Computed values

Crystal & Space group & Case & Functional & Remark & Result \\
\hline
LaAuO3 & P21/m & (100) surface, 15.3 Å film & HSE06 hybrid DFT & - & avg. NN distance r$_{NN}$ 2.061 Å; slab thickness d between the centres of the outermost atoms 13.79 Å; smallest interatomic separation 1.966 Å \\
monoclinic Ag$_{2}$PbBr$_{4}$ & C2/m, monoclinic & S$_\text{Br}$ (2-fold site), 1 in 16 & WC & doubtful: it includes the strain energy of another functional's geometry & substitution energy E$_{sub}$ 1.44 eV \\
rhombohedral Mg$_{2}$Cd$_{3}$SeTe$_{4}$ & R3m, rhombohedral & - & DFT-LDA & - & orientationally averaged effective hole mass (harmonic average) 0.229 mₑ \\
CaZr4Zn5 & P4/mmm & (110) surface, 4.7 Å film & r²SCAN+SOC & doubtful: it includes the strain energy of another functional's geometry & E$_{surf}$ 1.51 J/m2 \\